formula & space group & system & method & remark & result \\
\hline
hydroxylated m-ZrO$_2$($\bar{1}$11) surface (4.5 bridging OH/nm²) & - & inhibitor layer of butanethiol (bound by BuSH + OH* → C4H9S* + H2O), 1.33 nm² surface unit cell & rev-vdW-DF2//r2SCAN+rVV10 & r2SCAN+rVV10 missed its lab check on layers' densities and losses & saturation coverage, until sites run out or further molecules gain over 0.6 eV less than the first 3.8 molecules per nm² \\
aluminum (Al) & Fm$\bar{3}$m & O atoms dispersed at random in the lattice interstices, N$_{defects}$/N$_{sites}$ = 5.8/100 & r2SCAN on PBEsol geometries & - & approximate Al share of the projected DOS at the Fermi level 95 %; approximate O share of the projected DOS at the Fermi level 5 % \\
SiMe3Cl adsorbed on hydroxylated bixbyite Y2O3(111), with 3.1 bridging OH per nm² & - & coverage 0.52 per nm², reacted: split into SiC3H9 (on O) and Cl (on Y), 1 Si-Cl bond opened & ωB97M-V//r2SCAN+rVV10 & not checked against measurements; other products may be lower & reactive adsorption energy from the gas (negative if exothermic) -3.20 eV \\
clean (0001) facet of α-Al$_2$O$_3$ & - & etch step Cl2(g) → Cl (on 1 Al) + Cl (on 1 O) (Cl2 breaking its Cl-Cl bond), surface unit cell of 1.37 nm² & r2SCAN+rVV10 & not checked against measurements & activation energy from the adsorbed state 0.40 eV; saddle-point energy relative to the separated reactants -0.27 eV; reverse activation energy 0.69 eV \\
Zr$_5$Sb$_3$P & P6$_3$/mcm & r2SCAN-optimized geometry & r2SCAN + Boltzmann transport with a constant relaxation time & this method missed its lab check on Hall coefficients for a constant mean free path & ordinary R$_H$ at 295 K (H ∥ a, low-field limit, negative if electron-like) -5.97 ×10⁻¹⁰ m³/C; weak-field ordinary Hall constant at 295 K for a c-axis field (positive if hole-like) -14.5 ×10⁻¹⁰ m³/C; direction-averaged ordinary low-field Hall coefficient R$_H$ at 295 K (negative for electrons) -8.82 ×10⁻¹⁰ m³/C \\
W & Im-3m & Fe on W's site & r2SCAN meta-GGA & the same calculation in PBEsol missed its lab check & relaxation volume ΔV$_{rel}$ -3.0 Å³; rate of change of formation energy with (110) in-plane biaxial tensile strain 72 meV/%; strain coefficient of the formation energy for uniaxial stress along [100], tension positive 28 meV/% \\
polar Pca2₁ HfO$_2$ containing Mg on 3.12% of cation sites together with compensating O-site vacancies on 1.56% of O sites & - & biaxially strained (-1%) (111) film, single Hf$_{31}$MgO$_{63}$ SQS, coherent polarization reversal, O-crossing path through Pbcm (cation planes traversed) & DFT-LDA & not checked against measurements & energy barrier for polarization reversal 152.3 meV per formula unit; energy difference between the reversed and initial states at fixed dopant positions 0.3 meV per formula unit; spontaneous polarisation along c, taken as half the switched charge 65.5 μC/cm2 \\
c-silicon & - & C$_{\mathrm{Si}}$-Te$_{\mathrm{Si}}$ associate, charge 0, atom: Si with 3 Si at 2.32 to 2.35 Å and 1 Te at 2.58 Å, 2.6 Å from the defect & PBEsol ΔSCF on r2SCAN geometries & such values missed their lab check; one k-point can split like atoms by about 0.3 eV; the frozen core may make Si's shifts 10 to 20% too large & Si 2p binding energy shift with respect to the pristine bulk 0.42 eV \\